First-principles data

When Y₅NiSe₄ (I4/m) is calculated with PBEsol, the bulk modulus is 80 GPa.
When Ta4W5 (I4/mmm) is calculated with HSE06, the calculated band gap is 0.00 eV.
When CO2 (Pnma) is calculated with rev-vdW-DF2 (remark: doubtful: the pseudopotential, basis or grid may have caused an error), the calculated band gap is 7.32 eV.
We ran DD-RSH-CAM on CuAl₃As₂S₂ (P-4m2) (on the lattice of CuAl3As2Se2) and found that its calculated smallest direct gap is 2.190 eV.